H-modified Al(111) (10.9 H nm⁻² added to the bare surface), recoil ejection of AlH from the surface, kick along the outward normal to the group AlH as a whole, which has 3 Al-Al and 3 Al-H bonds to the surface and whose Al lies 1.58 Å below the highest atom, 0.83 nm² cell at 0 K, one trajectory after a recoil of 4.123 eV, the departing fragment being the kicked atoms with any ligands that hung on them, less any that have broken away by r2SCAN molecular dynamics (remark: the fragment may still share charge with the slab where its flight was stopped) => magnetic moment within the departing fragment's atomic spheres (at 9.92 fs) 0.00 μB, magnetic moment within the departing fragment's atomic spheres (at 21.53 fs) 0.00 μB, magnetic moment within the departing fragment's atomic spheres (at 36.63 fs) 0.00 μB, magnetic moment within the departing fragment's atomic spheres (at 52.77 fs) 0.00 μB, magnetic moment within the departing fragment's atomic spheres (at 69.83 fs) 0.00 μB, magnetic moment within the departing fragment's atomic spheres (at 94.53 fs) 0.13 μB
initially bare amorphous HfO2, then modified (O replaced by 2 F: 0.8 per nm²), recoil ejection of HfF from the surface, kick along the outward normal to the group HfF as a whole with ligands that it shared with its neighbours, which has 5 Hf-O and 1 F-Hf bonds to the surface and whose Hf lies 1.08 Å below the highest atom, 1.19 nm² cell at 0 K, one trajectory after a recoil of 20.49 eV, the departing fragment being the kicked atoms with any ligands that hung on them, less any that have broken away by r2SCAN molecular dynamics (remark: a learned potential made the glass) => magnetic moment within the departing fragment's atomic spheres (at 108.02 fs) 0.00 μB, magnetic moment within the departing fragment's atomic spheres (at 136.25 fs) 0.00 μB, magnetic moment within the departing fragment's atomic spheres (at 163.72 fs) 0.00 μB, magnetic moment within the departing fragment's atomic spheres (at 194.13 fs) 0.00 μB, magnetic moment within the departing fragment's atomic spheres (at 233.54 fs) 0.00 μB